First-principles data

vdW-DF-cx gives SrMgAl4 [P6/mmm] (-2% uniaxial strain along [11-20]) (remark: doubtful: the k-mesh, or the interpolation on it, may be too coarse) an average volume per atom of 22.3 A^3/atom.